DFT results

amorphous Si$_3$N$_4$ with 4.3×10¹⁴ cm⁻² NH$_2$ and 4.3×10¹⁴ cm⁻² NH, (cyclopentadienyl)tris(dimethylamido)hafnium adsorbed on a full inhibitor layer of trichloro(propyl)silane (bound by Si(nPr)Cl3 + H* → SiC3H7Cl2* + HCl; 2.6 per nm²), 1.16 nm² of surface per supercell | ωB97M-V//r2SCAN+rVV10 (remark: not checked against measurements; one patch of a glass that a learned potential made; the slab has a lower form) | ΔE$_{ads}$ for the molecularly adsorbed state (negative = stable) -0.95 eV
bare NiSi(010), in the setting Pnma, whose b is the shortest axis, tricarbonyl(trimethylenemethane)ruthenium adsorbed on a full inhibitor layer of aniline (bound by aniline → C6H6N* + H*; 2.7 per nm²), 1.13 nm² cell | rev-vdW-DF2//r2SCAN+rVV10 (remark: not checked against measurements; the slab has a lower form) | ΔE$_{ads}$ for the molecularly adsorbed state (negative = stable) -0.67 eV
pristine W(110), methoxo(methyl)bis(methylcyclopentadienyl)hafnium adsorbed on a full inhibitor layer of pyridine (bound by pyridine → C5H4N* + ½ H2; 4.7 per nm²), less one molecule per cell,, 1.48 nm² of surface per supercell | optB88-vdW//r2SCAN+rVV10 (remark: not checked against measurements; the reference layer relaxed to a lower form) | ΔE$_{ads}$ for the molecularly adsorbed state (negative = stable) -1.07 eV
pristine Cu(111), HCOOH adsorbed, 0.88 nm² of surface per supercell | RPBE//r2SCAN+rVV10 (remark: not checked against measurements) | ΔE$_{ads}$ for the molecularly adsorbed state (negative = stable) 0.14 eV
bare Mo(110), bis(tert-butylimido)bis(dimethylamido)molybdenum adsorbed on a full inhibitor layer of butylphosphonic acid (bound by BuPO3H2 → PC4H10O3* + ½ H2; 5.9 per nm²), less one molecule per cell,, 1.54 nm² cell | rev-vdW-DF2//r2SCAN+rVV10 (remark: not checked against measurements; the reference layer relaxed to a lower form) | ΔE$_{ads}$ for the molecularly adsorbed state (negative = stable) -0.56 eV
amorphous HfO2 with 6.7 OH per nm², (1,3-cyclohexadiene)(p-cymene)ruthenium adsorbed, 1.19 nm² cell | HSE06-D3(BJ)//r2SCAN+rVV10 (remark: not checked against measurements; one patch of a glass that a learned potential made) | ΔE$_{ads}$ for the molecularly adsorbed state (negative = stable) -1.77 eV
methylated amorphous SiO$_2$ with 2.8 Si-CH$_3$/nm² and 1.4 OH/nm² (model of SiOCH), (1,3-cyclohexadiene)(p-cymene)ruthenium adsorbed, 1.45 nm² of surface per supercell | ωB97M-V//r2SCAN+rVV10 (remark: not checked against measurements; one patch of a glass that a learned potential made; the slab may have a lower form) | ΔE$_{ads}$ for the molecularly adsorbed state (negative = stable) -1.08 eV
amorphous Al$_2$O$_3$ surface with an OH density of 7.2 nm⁻², butyltrihydroxysilane adsorbed, 1.11 nm² of surface per supercell | rev-vdW-DF2//r2SCAN+rVV10 (remark: not checked against measurements; one patch of a glass that a learned potential made; the slab has a lower form) | ΔE$_{ads}$ for the molecularly adsorbed state (negative = stable) -1.86 eV
bare TiN(100), bis(cyclopentadienyl)ruthenium adsorbed on a full inhibitor layer of 3-hexyne (bound by hexyne → C6H9* + ½ H2; 2.8 per nm²), less one molecule per cell,, 1.78 nm² cell | rev-vdW-DF2//r2SCAN+rVV10 (remark: not checked against measurements) | ΔE$_{ads}$ for the molecularly adsorbed state (negative = stable) -0.77 eV
pristine Pt(111), 3-hexyne adsorbed, 1.07 nm² of surface per supercell | r2SCAN+rVV10 (remark: its electronic state is in doubt) | ΔE$_{ads}$ for the molecularly adsorbed state (negative = stable) -3.26 eV
Si0.5Ge0.5(100)-(2×1), with one H on each dimer atom, HfCl4 adsorbed, 1.22 nm² cell | ωB97M-V//r2SCAN+rVV10 (remark: not checked against measurements; one random arrangement of the alloy) | ΔE$_{ads}$ for the molecularly adsorbed state (negative = stable) -0.63 eV
bare Ru(0001), tetrakis(dimethylamido)hafnium adsorbed on a full inhibitor layer of butanal (bound by butanal → C4H7O* + ½ H2; 3.8 per nm²), 1.57 nm² cell | rev-vdW-DF2//r2SCAN+rVV10 (remark: not checked against measurements) | ΔE$_{ads}$ for the molecularly adsorbed state (negative = stable) -0.64 eV